Compound  Symmetry  Method  Energy of formation [eV/atom]
tetragonal Sc3Rb2Cs2F13  P4/mmm, #123  r2SCAN  -3.75
rhombohedral KF3  R-3m, #166  HSE06  -1.33